DFT results

crystal; space group; system; method; result
YPtP; P-6m2; -; sX-LDA; density of states N(E) averaged over approximately EF ± 0.4 eV 0.320 states/eV per atom
Ta5Ga2C3; R-3m; -; r2SCAN; density of states N(E) averaged over approximately EF ± 0.4 eV 0.251 states/eV per atom
Ti6PdSb2; P31m; neutral titanium vacancy (VTi) (13-fold site), 27-atom cell; r2SCAN; density of states N(E) averaged over approximately EF ± 0.4 eV 0.964 states/eV per atom
La2CoGe2; C2/m; yttrium atom occupying a lanthanum lattice site (YLa) (11-fold site), 1 in 12; optB88-vdW; density of states N(E) averaged over approximately EF ± 0.4 eV 0.828 states/eV per atom
TiNb2N3; P-6m2; -; LDA; density of states N(E) averaged over approximately EF ± 0.4 eV 0.366 states/eV per atom
HfTiC2; R3m; -; optB88-vdW; density of states N(E) averaged over approximately EF ± 0.4 eV 0.160 states/eV per atom
CaY3Ni8; Cm; -; LDA; density of states N(E) averaged over approximately EF ± 0.4 eV 0.791 states/eV per atom
TiCrIr6; P-6m2; neutral Cr-on-Ir antisite (site 2 of 2), 24-atom cell; optPBE-vdW; "density of states N(E) averaged over approximately EF ± 0.4 eV 0.694 states/eV per atom; spin polarization P close to the Fermi level -2.60 %; total magnetization of the cell 1.346 μ_B; maximum atom-resolved spin moment 1.878 μ_B"
YCu6O8; Fm-3m; neutral yttrium vacancy (VY), 60-atom cell; LDA; density of states N(E) averaged over approximately EF ± 0.4 eV 0.509 states/eV per atom
YZr5N6; C2/m; neutral hydrogen interstitial (H_i), 36-atom cell; r2SCAN; density of states N(E) averaged over approximately EF ± 0.4 eV 0.293 states/eV per atom
HfMoSb; I4/mmm; neutral Mo-on-Hf antisite, 30-atom cell; optB88-vdW; density of states N(E) averaged over approximately EF ± 0.4 eV 0.450 states/eV per atom
Mg2HfPd9; P4/mmm; zinc atom occupying a magnesium lattice site (ZnMg), 1 in 4; PBEsol; density of states N(E) averaged over approximately EF ± 0.4 eV 0.785 states/eV per atom